Computed values

Formula, Symmetry, Theory, Formation energy from the elements [eV/atom], lab value
Ni5 O8 Pt1, #71, r²SCAN+U, -1.02, -
Fe1 Pb2 Sb1, #129, r²SCAN+rVV10, 0.06, -
Al3 O6 Sc1, #9, DFT (r2SCAN), -3.35, -
Mg1 Sb1 Te1, #8, r²SCAN+rVV10, -0.47, -
Lu2Zn2O5, C2/m, DFT (r2SCAN), -2.80, -
Co2 Hf1 O6 Zn1, #12, r²SCAN+U, -2.05, -
Cs4Cu3AuTe14Se2, P1, r²SCAN+rVV10, -0.42, -
clinopyroxene MgGeO3, #15, DFT (r2SCAN), -2.35, MgGeO3 (phase not stated): formation enthalpy -1208.3 kJ/mol (298 K)
Bi2Sn2O5, P21/c, r²SCAN+rVV10, -1.50, -
Ba1 Be1 C2 O6, #5, hybrid DFT (HSE06), -2.16, -
Ge2 Se7 W1, #7, DFT (r2SCAN), -0.34, -
Mn2 S4 V1, #62, r²SCAN+rVV10, -1.00, -
Fe5Pt2, C2/m, DFT (r2SCAN), -0.20, -
Au1 O4 Ta1, #14, r²SCAN+rVV10, -1.81, -
YBiCoO6, P4/nmm, r²SCAN+U+rVV10, -1.55, -
Fe2 La1 Si2 Y1, #129, DFT (r2SCAN), -0.51, -
Nb2 Sb1 Ti3, #40, DFT (r2SCAN), -0.27, -
Ca2 Mn1 O6 Os1, #14, r²SCAN+U, -2.38, -
BaCu3O4, P4/mmm, DFT (r2SCAN), -1.29, -
Ag1 Nb1 O4, #7, DFT (r2SCAN), -1.55, -
Ba1 Ge1 Ni2, #59, DFT (r2SCAN), -0.39, -
Fe1 Ge1 S2, #62, r²SCAN+rVV10, -0.38, -
Cu2 Ga1 Ge1, #156, DFT (r2SCAN), -0.04, -
Fe4Ni2Pt, P2/m, DFT (r2SCAN), -0.14, -
YNbPd2Se5, P1, r²SCAN+rVV10, -1.01, -
P5 Pd3 Ru1, #9, r²SCAN+rVV10, -0.49, -
As1 Ga1 Rh2, #31, DFT (r2SCAN), -0.57, -
Ba1 Nb1 Se5 Zr1, #2, DFT (r2SCAN), -1.56, -
O5 Sb2 Sn2, #14, r²SCAN+rVV10, -1.49, -
Cs4 Cu1 Ga1 Te4, #82, r²SCAN+rVV10, -0.88, -
MgMnRhSn, I-4m2, DFT (r2SCAN), -0.36, -
Ba1 Cr2 O6 Ru1, #62, r²SCAN+U, -2.23, -